Q: What does r2SCAN molecular dynamics give for the recoil ejection of HfF from the surface of fluorinated monoclinic HfO2(-111), with 18.3 F per nm² (kick along the outward normal to the group HfF as a whole with ligands that it shared with its neighbours, which has 3 Hf-O, 3 Hf-F and 1 F-Hf bonds to the surface and whose Hf lies 2.23 Å below the highest atom, 1.31 nm² cell at 0 K, one trajectory after a recoil of 22.28 eV, the departing fragment being the kicked atoms with any ligands that hung on them, less any that have broken away)?
A: The F_restore on the departing fragment, t = 103.39 fs is 1.52 eV/Å, the F_restore on the departing fragment, t = 127.19 fs is 0.16 eV/Å, the F_restore on the departing fragment, t = 151.1 fs is 2.19 eV/Å, the F_restore on the departing fragment, t = 179.19 fs is -0.06 eV/Å, the F_restore on the departing fragment, t = 206.18 fs is -0.64 eV/Å and the F_restore on the departing fragment, t = 233.1 fs is 0.59 eV/Å.

Q: What does r2SCAN molecular dynamics give for the recoil ejection of F from the surface of Si(110) with an on-top H monolayer (one per top Si) plus an additional 1.6 HF per nm² (kick along the outward normal to the F atom, which has 1 F-Si bond to the surface and is outermost, 1.25 nm² cell at 0 K, one trajectory after a recoil of 5.33 eV, the departing fragment being the kicked atoms with any ligands that hung on them, less any that have broken away) (remark: may be off, as the trajectory didn't conserve energy well)?
A: The F_restore on the departing fragment, t = 7.59 fs is 3.53 eV/Å, the F_restore on the departing fragment, t = 16.38 fs is 3.98 eV/Å, the F_restore on the departing fragment, t = 31.38 fs is 4.32 eV/Å, the F_restore on the departing fragment, t = 62.88 fs is 3.42 eV/Å, the F_restore on the departing fragment, t = 109.38 fs is 3.33 eV/Å and the F_restore on the departing fragment, t = 158.88 fs is 3.42 eV/Å.